First-principles data

ScAlTiO5 in Amm2, #38 by r2SCAN -> volume 11 Å³ per atom
Rh2Ir in Immm, #71 by r2SCAN, for the best-conducting or the mean polarisation -> energy of the lowest plasmon for the best-conducting or the mean polarisation 9.13 eV
BaBi2O6(0001) surface in P-31m, #162 by r2SCAN+rVV10 (remark: perhaps lowered by a distortion) -> surface energy 1.6 J/m²
Mg4VO5 in R-3m, #166, temperature: 300 by r2SCAN+U -> share of the heat-carrying phonons' scattering that is by four-phonon collisions at 300 K by the Boltzmann equation in r2SCAN+U 11.2 %, free path beyond which half of the heat is carried at 300 K by the Boltzmann equation in r2SCAN+U 22.5 nm, rise in the lattice thermal conductivity in r2SCAN+U at 300 K with one isotope of each element 9.4 %